Formula & Space group & System & Theory & Remark & Result \\
\hline
Mo2VCr2N5 & R3m & - & MACE-MPA-0 (machine-learned potential) & doubtful: it relaxed to a cell whose proportions differ from the given one's by over 8% & wavenumber of the lowest-lying optical phonon at the Brillouin zone centre (negative if imaginary) -81.66 1/cm \\
InScAl2N4 & P3m1 & - & evGW0@r2SCAN & - & calculated minimum direct energy gap 2.846 eV \\
Pb2Cd2SSe3 & R3m & - & GGA-PBEsol & - & cell volume per atom 31.4 Å³/atom \\
Hf3Sc2In3 & Immm & - & MACE-MPA-0 (machine-learned potential) & - & G_VRH 45.01 GPa; VRH Young's modulus 115.9 GPa; ν (Hill average) 0.288; longitudinal wave speed cL in a polycrystal 4.074 km/s; transverse wave speed cT in a polycrystalline solid 2.224 km/s; Debye temperature ΘD from the average sound velocity 263.1 K \\
Ba2AcLaO4I2 & Cm & - & HSE06 & - & enthalpy of formation -2.98 eV atom⁻¹ \\
Hf6NiPt & Pm-3 & - & LDA & - & average DOS within approximately ±0.2 eV of the Fermi level 1.102 states/eV per atom \\
MgCu2TiS4 & I-4 & - & HSE06 & - & calculated minimum direct energy gap 2.534 eV \\
Mg2Au3Ag4 & C2/m & at 5 GPa & r²SCAN & - & cell volume per atom 16.6 Å³/atom \\